DFT results

## bixbyite In₂O₃ (Ia3̄), nitrogen-for-oxygen substitution neighboring a germanium-for-indium substitution, charge +3, spin 1/2, on the In site with 6 O at a mean 2.19 Å, about C1 symmetry, nucleus: In with 6 O at 2.11 to 2.30 Å, 3.21 Å from the atom with the most spin
PBEsol on HSE06 geometries results
CQ(¹¹⁵In): 171 MHz
net spin within the atom's Voronoi cell: 0.011 electrons

## ZnGaInO₄ (P2/m), indium vacancy, Ga and Zn ordered in rows, charge -1, spin 1, on the In site with 6 O at a mean 2.19 Å, about C2h symmetry, nucleus: In with 6 O at 2.15 to 2.21 Å, 3.82 Å from the atom with the most spin, mean of 2 alike
DD-PBE0 on HSE06 geometries results
remark: this charge is never the stable one
CQ(¹¹⁵In): 148 MHz
net spin within the atom's Voronoi cell: 0.000 electrons